Compound & Symmetry & Case & Method & Mean outward shift of the defect site's first shell of neighbours [Å] & Largest shift of a host atom [Å] \\
\hline
Li2TaNbO6 & Pmm2 & neutral O vacancy (next to 2 Li, 1 Nb and 1 Ta), 40-atom cell & DFT-r2SCAN & 0.650 & 1.384 \\
Hf3TiSe6Te2 & P2/m & neutral Ti-on-Te antisite, 24-atom cell & r2SCAN+D3(BJ) & -0.121 & 0.233 \\
In2Ga2S3Se3 & R3 & neutral S-on-Se antisite, 40-atom cell & DFT-PBEsol & -0.077 & 0.183 \\
As$_{2}$Au$_{3}$CsRb$_{2}$ & R$\bar{3}$m & neutral As vacancy, 32-atom cell & DFT-r2SCAN & -0.020 & 0.404 \\